Computed values

Al(N(CH3)2)(acac) adsorbed on Al/Ir-terminated IrAl(110), acac: acetylacetonate by rev-vdW-DF2 (remark: this method missed its lab check) -> E_form (ref. Al(s), CH4(g), H2O(g), NH3(g), H2(g)) 2.44 eV
adsorbed BHOH on Ru(0001) by optB88-vdW//rev-vdW-DF2 (remark: the same calculation in rev-vdW-DF2 missed its lab check; a bond is so stretched that an adsorbate may be little more than its pieces) -> E_f [BH3(g)/H2O(g)/H2(g) reference] -3.02 eV
interstitial H near the interface of SiO2 on Si0.75Ge0.25(001) strained to Si, 1.9 Å into the amorphous SiO2 from interface 2, bonded to 1 O at charge +1, bonded to 1 Si at charge -1, Fermi level at the VBM of Si0.75Ge0.25, against H2 molecules by r2SCAN (remark: one site in one model; not checked against measurements) -> E^f (q = +1) 1.01 eV
c-CH2CH2CH2CHCHCH on TiN(100) with mixed N/Ti termination by r2SCAN+rVV10//rev-vdW-DF2 (remark: the same calculation in rev-vdW-DF2 missed its lab check) -> E_f (vs. CH4(g), H2(g)) 5.37 eV